Compound; Space group; Functional; Average distance between Pt and its 15 nearest neighbours [Å]
PtNiCo₄Fe₂B₄; Amm2, No. 38; r²SCAN; 2.568